PBEsol predicts that monoclinic HfZrPb$_{2}$O$_{6}$ in Pm, no. 6 has a ρ$_{calc}$ of 9.079 g/cm³, a mean nearest-neighbour distance of 2.096 Å, a unit-cell parameter a of 4.167 Å, a b-axis length of 4.107 Å, a cell parameter along the c axis of 8.340 Å and a conventional unit-cell parameter β of 91.15 °.

PBEsol gives Al2NP in Pmn21 a ρ$_{calc}$ of 2.820 g/cm³, a mean nearest-neighbour distance of 2.018 Å, a unit-cell parameter a of 3.419 Å, a b-axis length of 6.197 Å, a cell parameter along the c axis of 5.500 Å and a mean radius of the first coordination shell around the aluminum site of 1.972 Å.